Computed values

Task: estimate the r²SCAN result for a self-trapped hole in Ag2TiF6 (P42/mnm).
Answer: polaron binding energy 1.09 eV, trap level above the valence band edge 2.31 eV and structural distortion energy ΔE_dist 1.22 eV

Task: estimate the r²SCAN result for a small electron polaron in BaN6 (P21/m).
Answer: polaron binding energy 1.02 eV, depth of the level below the bottom of the conduction band 3.13 eV, structural distortion energy ΔE_dist 2.11 eV and activation energy for hopping 0.54 eV

Q: What does r²SCAN give for a self-trapped hole in PbAs2O6 (P-31m) (remark: no self-trapped carrier was found)?
A: The polaron binding energy is 0.00 eV.

Q: What does r²SCAN give for a self-localized hole in B1 CaS (remark: no self-trapped carrier was found)?
A: The polaron binding energy is 0.00 eV.

Task: estimate the r²SCAN result for a self-localized hole in MgP2Si (Pna21) (remark: no self-trapped carrier was found).
Answer: polaron binding energy 0.00 eV

Task: estimate the r²SCAN result for a self-localized hole in cubic AsB (remark: no self-trapped carrier was found).
Answer: polaron binding energy 0.00 eV

Q: What does r2SCAN+rVV10 give for a small electron polaron in BeHgTe2 (I-42d) (remark: no self-trapped carrier was found)?
A: The polaron binding energy is 0.00 eV.

Task: estimate the r2SCAN+rVV10 result for a self-localized hole in Mg2P2Se6 (R-3) (remark: no self-trapped carrier was found).
Answer: polaron binding energy 0.00 eV

Q: What does r²SCAN give for a self-trapped hole in Sr6SnO8 (Fm-3m)?
A: The polaron binding energy is 0.61 eV, the trap level above the valence band edge is 1.75 eV and the structural distortion energy ΔE_dist is 1.14 eV.

Task: estimate the r2SCAN+rVV10 result for a self-localized hole in InP3Rb6S14 (C2/c).
Answer: polaron binding energy 0.35 eV, trap level above the valence band edge 1.26 eV and structural distortion energy ΔE_dist 0.91 eV

Q: What does r2SCAN+rVV10 give for a self-trapped hole in Ga7Se10 (R32)?
A: The polaron binding energy is 0.32 eV, the trap level above the valence band edge is 1.00 eV, the structural distortion energy ΔE_dist is 0.68 eV and the activation energy for hopping is 0.13 eV.

Task: estimate the r²SCAN result for a small electron polaron in argyrodite (Ag8GeS6) (remark: no self-trapped carrier was found).
Answer: polaron binding energy 0.00 eV